First-principles data

gaseous BMe(AsH3), name: (arsine)(methyl)boron / binary-encounter-Bethe (BEB) theory on G0W0 levels//ωB97X-D3(BJ) (remark: not checked against measurements; a ground state's spin is unsure) / total electron-impact ionization cross section at 10 eV: 0.543 Å² / total electron-impact ionization cross section at 12 eV: 1.29 Å² / total electron-impact ionization cross section at 15 eV: 2.74 Å² / total electron-impact ionization cross section at 20 eV: 5.60 Å² / total electron-impact ionization cross section at 30 eV: 9.16 Å² / total electron-impact ionization cross section at 50 eV: 11.4 Å²
the reaction Rh(Me-amd)(CO)2* → Rh(CH3NC(CH3)NCH2)(CO)2* + H* on Rh(111) precovered with 23.5 B per nm², 1.57 nm² cell, Me-amd: N,N'-dimethylacetamidinate / r2SCAN+rVV10//rev-vdW-DF2 (remark: the same calculation in rev-vdW-DF2 missed its lab check on clean surfaces' barriers; the layer has a lower arrangement that the search missed; the surface itself rearranges; the search may have missed a lower arrangement of the layer; the slab's lower magnetic state isn't used) / energy of the transition state relative to the gas-phase reactant: -2.64 eV
Pca2₁ Hf0.5Zr0.5O2 with 3.12% Sr on cation sites, compensated by vacancies on 1.56% of O sites, biaxially strained (0%) (001) film, single Zr16Hf15SrO63 SQS, coherent polarization reversal, O-crossing path through Pbcm (cation planes traversed) / r2SCAN+rVV10 / volume per cation site (at the transition state): 33.04 Å³ / theoretical band gap (at the transition state): 3.86 eV
rutile TiO2 (P42/mnm), Tc on Ti's site, net spin 2 μB at charge -1 and 3 μB at charge -2 / HSE06 (remark: depends on the cell's size; such values missed their lab check) / relaxation energy (charge -1, from the geometry of charge -2): 0.90 eV / Huang Rhys factor (charge -1, from the geometry of charge -2): 23 / effective phonon energy (charge -1, along the -1/-2 configuration coordinate): 31 meV / effective phonon energy (charge -2, along the -1/-2 configuration coordinate): 28 meV
ScAl3 (Pm-3m), freestanding 1.3-nm-thick (110)-oriented thin film, 9 atomic planes, Al termination on each side, ordered N adsorption on the top surface at 4.2 atoms nm⁻² / RPBE on rescaled r2SCAN geometries (remark: not checked against measurements) / adsorption energy per N atom (against ½ N2, negative if bound, without zero-point energy): -0.85 eV
InAl3As4 (P-43m), interstitial Cl, an ordered alloy / DD-RSH-CAM (remark: a lower state may be missing; this method missed its lab check) / highest stable charge: 1 e / lowest stable charge: -1 e
bare Cu(111), surface Cu atom (bonded to 9 Cu, and to Sn of the adsorbate; level with the adsorbate-free surface's top heavy atom; one of 3 alike) beside reacted Sn(NMe2)4 (split into C6H18N3Sn (on Cu) and C2H6N (on Cu)), coverage 0.67 per nm² / r2SCAN+rVV10 (remark: other products may be lower) / shortest bond length Cu-Cu: 2.47 Å / longest bond length Cu-Cu: 2.58 Å / bond length Cu-Sn (to the adsorbate): 2.68 Å
Ruddlesden-Popper Ca4Ti3O10, (001) film at +2% biaxial strain, space group Pc, the ideal Ruddlesden-Popper cell's axes a ≤ b, single domain at 0 K and fixed strain / LDA (remark: the same calculation in r2SCAN+rVV10 missed its lab check; the Ruddlesden-Popper cell can't hold tilts that may lower it; the cell is polar, so this may be a frozen ferroelectric's response) / lowest principal static permittivity: 27.5 / middle principal static permittivity: 89.8 / highest principal static permittivity: 97.5
W (Im-3m), ordered alloy with Zr substituting for 1 of 16 W atoms, neutral W15Zr supercell, space group Pm-3m, uniaxial tension along [100], transverse stresses relaxed / r2SCAN / true tensile stress (at 1% tensile strain): 4.22 GPa / true tensile stress (at 2.5% tensile strain): 9.96 GPa / true tensile stress (at 5% tensile strain): 17.7 GPa / true tensile stress (at 7.5% tensile strain): 23.4 GPa / true tensile stress (at 10% tensile strain): 27.4 GPa / true tensile stress (at 12.5% tensile strain): 30.1 GPa
a-SiO2 surface with an areal OH density of 4.1 × 10¹⁴ cm⁻², reaction O-H* + O-BH2* → (O)2BH* + H2 (later ligand exchange; following O-H* + BH3 → O-BH2* + H2; the grafted B is bonded to one O and one OH of the surface), computational cell spanning 1.45 nm^2 / r2SCAN+rVV10 (remark: one patch of a glass that a learned potential made) / zero-point correction to the activation barrier: -0.13 eV / zero-point correction to the reaction energy (to the separated products): -0.27 eV
rutile GeO2 (P42/mnm), Hg(Ge) center, charge -2, atom: Ge with 6 O at 1.80 to 1.94 Å, 2.9 Å from the defect / r2SCAN / Bader charge of Ge (ground state): 2.61 e / change in the Bader charge of Ge (from the perfect crystal): 0.03 e
Si substituting for Ti in a stack of a-HfO2 and a-SiO2 between TiN(001) electrodes, with 1.7 extra O per nm², in the electrode's outer plane at interface 1 (with the amorphous HfO2), at a site bonded to 5 N + 1 O, 8.6×10¹³ per cm² / PBEsol (remark: one site in one model; only its sign was checked against measurements) / shift of the electron barrier (positive if the effective work function rises): -0.09 eV
amorphous Ga-Zn oxide (Ga:Zn = 1:5), O atom (bonded to 1 Ga and 3 Zn; 3.77 Å from the defect) at interstitial H (charge -1; as a hydroxyl; nearest metals Zn at 2.4 Å, Zn at 2.5 Å, Zn at 2.5 Å, Zn at 2.8 Å and Zn at 3.1 Å) / r2SCAN (remark: not checked against measurements; a learned potential made the glass; it may ionize in a larger cell; metals trap two of the electrons, and in HSE06 such forms are almost never as stable as charge +1; without the cell's charged background, about 0.2 eV higher per unit of positive charge; with the core hole its sign may differ) / initial-state O 1s binding-energy shift (relative to its element's mean in the defect-free film): 0.22 eV / initial-state O 1s binding-energy shift (relative to the same atom without the defect): -0.05 eV
diffusion of the interstitial H along the coincidence interface of Al3Sc(111) with Si-terminated 3C-SiC(111), periodic interface cell with 4:13 surface cells, 13.9° between the lattices, SiC strain 4.1% × 4.1% / r2SCAN (remark: this method missed its lab check; an idealized interface) / migration barrier (along [10-1]): 0.80 eV / migration barrier (along [-12-1]): 0.80 eV / migration barrier in the easiest direction minus the bulk's: 0.65 eV / migration barrier in the easiest direction minus the bulk's, plus the segregation energy: -0.32 eV
Mn adatom on Ag(110) / transition-state theory on r2SCAN+rVV10 (remark: this method missed its lab check on barriers; the prefactor is assumed, and may be tenfold off) / rate per path of exchange with a surface atom (25 °C): 1.7e+09 s⁻¹ / rate per path of exchange with a surface atom (100 °C): 6.8e+09 s⁻¹ / rate per path of exchange with a surface atom (250 °C): 3.4e+10 s⁻¹ / rate per path of exchange with a surface atom (400 °C): 8.3e+10 s⁻¹
Be (P63/mmc), under (0001)[2-1-10] shear, all other stress components relaxed / PBEsol (remark: the same calculation in r2SCAN missed its lab check) / ideal shear strength (first peak of the true stress): 19.6 GPa